Calculated properties

Within CCSD(T) embedded in RPA+, N migration by the interstitial mechanism in SiC (3C, charge +1, unpaired electrons: 2) (remark: If the spin changes on the way, to 0 unpaired electrons, the barrier in r2SCAN could be as low as 1.42 eV; If the spin changes on the way, to 0 unpaired electrons, the barrier in HSE06 could be as low as 1.19 eV; The region's orbitals weren't clearly set apart from the rest in both structures, so the two regions may not be alike; this method missed its lab check) is found to have a ΔEm for three-dimensional migration of 2.70 eV.
Within r2SCAN with HSE06 band edges, a F substitutional on O in calcite-type InBO3 (at the chemical potential limit most favorable to the defect) (remark: further charges may be stable) is found to have a defect formation energy with EF halfway between the VBM and CBM of -0.12 eV.
The random-alloy phase of CuAl0.633Sc0.367O2 (space group #194) was studied in r2SCAN, where its enthalpy of formation equals -2.36 eV atom⁻¹.
A neutral Bi vacancy in half-Heusler ScPdBi (space group F-43m) (Bi-rich) was studied in r2SCAN (remark: ends as Pd on Bi's site beside a vacancy of Pd), where its defect formation energy equals 3.31 eV.
Within r2SCAN with HSE06 band edges, interstitial Ta in AgTaS3 (space group Cmcm) (in the growth that favours it most) (remark: further charges may be stable) is found to have a defect formation energy with EF halfway between the VBM and CBM of 3.57 eV.
Within r2SCAN with HSE06 band edges, a Ni substitutional on Li in LiAg2PS4 (space group #121) (at the chemical potential limit most favorable to the defect) (remark: further charges may be stable) is found to have a defect formation energy with EF halfway between the VBM and CBM of 0.89 eV.
The random-alloy phase of Mg0.244Zn0.756Se (space group #216) was studied in r2SCAN+rVV10, where its mean nearest-neighbour Mg–Se distance equals 2.54 Å and its mean nearest-neighbour Zn–Se distance equals 2.45 Å.
Within r2SCAN+rVV10, a small electron polaron in BiGeTe3 (space group #162) (remark: no self-trapped carrier was found) is found to have a self-trapping energy EST of 0.00 eV.
Within r2SCAN, the orthorhombic Cu2MnGeS4(110) surface (top layer MnS, then CuS) is found to have a specific surface energy of 0.38 J m-2.
Within r2SCAN, a dilute Pd solute in YNiGa2 (space group Cmcm) (remark: it replaces Ni; with a chemical potential of -0.46 eV for the replaced atom) is found to have an E_sol relative to the pure solute element of -0.94 eV.
Within r2SCAN+rVV10 with HSE06 band edges, S on Cl's site in Be2Te7Cl6 (space group Pnnm) (site 8h at 0.14 0.15 0.15, in equilibrium with the phases into which the crystal would decompose) is found to have a formation energy in the +1 charge state with the Fermi level at the valence band maximum of 0.57 eV, a formation energy in the 0 charge state with the Fermi level at the valence band maximum of 0.99 eV and a formation energy in the -1 charge state with the Fermi level at the valence band maximum of 1.56 eV.
Within r2SCAN+rVV10 with HSE06 band edges, interstitial Mg in BaMg2Sb2 (space group #164) (remark: further charges may be stable) is found to have a charge-state transition level (2+/+) referenced to the VBM of 1.27 eV, a charge-state transition level (2+/+) under the CBM of 0.09 eV, a charge-state transition level (+/0) referenced to the VBM of 1.34 eV and a charge-state transition level (+/0) under the CBM of 0.02 eV.